Calculated properties

NbI5 (space group P-1), P = 6 GPa
functional: LDA
remark: doubtful: the gap is so narrow that the bands may be inverted
harmonic mean of the directional hole effective masses: 0.328 m₀

Ac2SeTeH2 (space group P-3m1)
functional: PBEsol
harmonic mean of the directional hole effective masses: 0.723 m₀
Hill-averaged shear modulus GH: 43.28 GPa
Young's modulus (Voigt–Reuss–Hill average): 106.5 GPa
stiffness matrix element C11: 124.6 GPa
stiffness matrix element C12: 37.26 GPa

Li9BiSb2 (space group Immm), +1.5% biaxial (001) strain at constant perpendicular cell length
functional: GLLB-SC
harmonic mean of the directional hole effective masses: 0.283 m₀

Ba2MnP2O8 (space group C2/m), -0.8% biaxial strain parallel to (001)
functional: r2SCAN
remark: doubtful
harmonic mean of the directional hole effective masses: 1.976 m₀